Computed values

Compound  Space group  Case  Theory  Theoretical largest spacing between adjacent energy levels near the Fermi level [eV]  Theoretical E_LUMO − E_HOMO [eV]  net spin magnetic moment per cell [μ_B]  Maximum site-projected spin moment [μ_B]
tetragonal ordered Si0.5Ge0.5C  P-4m2  boron atom occupying a carbon lattice site (next to 4 Si), sublattice concentration 1/16  HSE06  1.444  0.000  0.998  0.222